crystal; space group; theory; N(E) within ~0.2 eV of E_F [states/eV per atom]
Ru-Ir-Ni-Al compound Ru3Ir2NiAl2; #123; vdW-DF3-opt1; 0.706